Formula & Symmetry & Case & Theory & Result \\
\hline
CuAu-I ordered InGaAs2 & #115 & C-for-As substitution adjacent to a C-for-As substitution (C_As–C_As), In and Ga in alternate (001) planes (the real alloy is mostly random), charge +2, C1 symmetry & HSE06 at r2SCAN's lattice & bond length r(C–C) in the defect center (64-site supercell, one k point) 1.250 Å \\
4H-SiC & - & S-for-C substitution adjacent to a C self-interstitial (S_C–C_i), 4H polytype, charge +1, C1 symmetry & DFT (r2SCAN) & bond length r(C–C) in the defect center 1.417 Å; net spin magnetic moment 1 μ_B \\
HfO2 & Pca21 & C on O's site next to C on O's site, charge +2, at a 4-fold site of O, C1 symmetry & HSE06 at r2SCAN's lattice & bond length r(C–C) in the defect center 1.249 Å \\